First-principles data

- Si(111):H (1 H per top Si), etch step (*Si)SiH2(OH) + H2O(g) → *SiH + SiH2(OH)2(g) (H2O breaking the last Si-Si back bond), 1.15 nm² supercell: transition-state theory on rev-vdW-DF2//r²SCAN+rVV10 (remark: r2SCAN+rVV10 missed its lab check on barriers) log₁₀ of the barrier-crossing rate (s⁻¹ per free site) from the gas phase at 25 °C and 1 Torr -14.9, log₁₀ of the barrier-crossing rate (s⁻¹ per free site) from the gas phase at 250 °C and 1 Torr -7.5, log₁₀ of the barrier-crossing rate (s⁻¹ per free site) from the gas phase at 600 °C and 1 Torr -3.5, log₁₀ of the surface reaction rate constant k (s⁻¹) from the adsorbed state at 25 °C -10.8, log₁₀ of the surface reaction rate constant k (s⁻¹) from the adsorbed state at 250 °C -1.3, log₁₀ of the surface reaction rate constant k (s⁻¹) from the adsorbed state at 600 °C 3.7
- silanol-terminated SiO$_2$(101) in the α-cristobalite structure, α$_{OH}$ = 4.9 OH/nm² (single silanols only), reaction O-SiMe3* + H → O-SiMe2(CH2)* + H2 (hydrogen abstraction by a radical; following O-H* + SiMe3(NMe2) → O-SiMe3* + HNMe2; the grafted Si is bonded to one O of the surface), surface cell area 1.63 nm²: transition-state theory on ωB97M-V//r²SCAN+rVV10 with a CCSD(T) cluster correction (remark: not checked against measurements) log10 r (r in s⁻¹ per free site), from the gas phase at 1 Torr and 100 °C -0.4, log10 r (r in s⁻¹ per free site), from the gas phase at 1 Torr and 200 °C 0.8, log10 r (r in s⁻¹ per free site), from the gas phase at 1 Torr and 300 °C 1.6, log10 r (r in s⁻¹ per free site), from the gas phase at 1 Torr and 400 °C 2.1